DFT results

Q: What does r2SCAN+rVV10 give for Cs₂Rb₃InCl₆ (C2/m, No. 12)?
A: The distance to the next valence band is 1.31 eV.

Task: estimate the r2SCAN result for CaGeS₂ (Pmn2₁, No. 31).
Answer: distance to the next valence band 0.06 eV

Q: What does r2SCAN+rVV10 give for CsNaMg₂Sb₂ (P4mm, No. 99)?
A: The distance to the next valence band is 0.00 eV.

Task: estimate the r2SCAN+rVV10 result for Bi₃TeBr₇ (P3m1, No. 156).
Answer: distance to the next valence band 0.21 eV

Task: estimate the r2SCAN+rVV10 result for K₂ZrI₂Br₄ (C2/m, No. 12).
Answer: distance to the next valence band 0.00 eV

Q: What does r2SCAN+rVV10 give for Rb3La3HfS8 (R-3m)?
A: The distance to the next valence band is 0.00 eV.

Q: What does r2SCAN give for Y2H2TeSe (P-3m1)?
A: The distance to the next valence band is 0.00 eV.

Q: What does r2SCAN+rVV10 give for Tl2Ac2HfS6 (C2/m)?
A: The distance to the next valence band is 0.78 eV.

Task: estimate the r2SCAN+rVV10 result for β-gallium telluride.
Answer: distance to the next valence band 0.94 eV

Q: What does r2SCAN give for AgZn₂GaO₄ (I4̄2m, No. 121)?
A: The distance to the next valence band is 0.35 eV.

Task: estimate the r2SCAN result for Mg₂SeS (P4̄m2, No. 115).
Answer: distance to the next valence band 0.00 eV

Q: What does r2SCAN+rVV10 give for C₂₁H₁₉P (P1, No. 1)?
A: The distance to the next valence band is 0.48 eV.

Task: estimate the r2SCAN result for sillenite Bi₁₂TiO₂₀.
Answer: distance to the next valence band 0.00 eV

Task: estimate the r2SCAN+rVV10 result for C₈H₆Br₄ (P1̄, No. 2).
Answer: distance to the next valence band 0.44 eV

Task: estimate the r2SCAN+rVV10 result for Ba₂SbO₂SBr (P2₁/m, No. 11).
Answer: distance to the next valence band 0.06 eV

Task: estimate the r2SCAN result for ZnZr(SO4)3 (R3c).
Answer: distance to the next valence band 0.00 eV